Crystal	Symmetry	Theory	Remark	Formation energy [eV/atom]
RhTi2C	#194	HSE06	doubtful: it includes the strain energy of another functional's geometry	-0.90
Al3NiPtCoZr3	#174	LDA	doubtful: it includes the strain energy of another functional's geometry	-0.79
BiBa4AsO8	#65	r2SCAN	-	-2.33
In2CoSc3	#123	BEEF-vdW	-	-0.40
NaMgP	P4/nmm	r2SCAN	-	-0.77
Zn3HgCdS5	#160	r2SCAN-L	doubtful: it includes the strain energy of another functional's geometry	-0.72
PtNb2Ta2	#8	r2SCAN	-	-0.24
MgScCuSn	F-43m	PBEsol	-	-0.30
AlGaS2Se	#8	rVV10	-	-0.90
TiNi3In2	P4/mmm	r2SCAN	-	-0.27
AlRhIrMg	#216	MS1	-	-0.80
SnIn2MgAs4	#121	SCAN	doubtful: it includes the strain energy of another functional's geometry	-0.35
Na3LiSe2	P-4m2	r2SCAN	-	-1.28
WTe2O8	#164	rVV10	-	-1.18
AgTa	#123	r2SCAN	-	0.41
Al3PtLa2	#166	HSE06	doubtful: it includes the strain energy of another functional's geometry	-0.82
V2HfN	#129	MS1	-	-0.90
AlCu2BSe4	#82	PBEsol	-	-0.35
Ta3B2S	#194	HSE06	doubtful: it includes the strain energy of another functional's geometry	-0.87
TiSi3C4	#156	PBEsol	-	-0.18
LaNa2SbTe4	#10	MS-B86bl	-	-0.96
Al3In2P2Sb3	#160	AM05	-	-0.12
RhCuMo2	#25	PBEsol	-	0.01
AlGa4ScP6	#156	PET-OMat-S (machine-learned potential)	-	-0.52
CaAl2C2	P-3m1	LDA	-	-0.29
AlGaB2As4	#38	HSE06	-	-0.11
InCs2Sb	#38	r2SCAN	-	-0.48
AlZnNiLa	#160	r2SCAN	-	-0.44
SnPb2MgSeS3	#6	r2SCAN	-	-0.80
half-Heusler PbPtHf	#216	r2SCAN	-	-0.80
BaPd3Au2	P6/mmm	WC	doubtful: it includes the strain energy of another functional's geometry	-0.46
CaSnP2	I-42d	r2SCAN	-	-0.61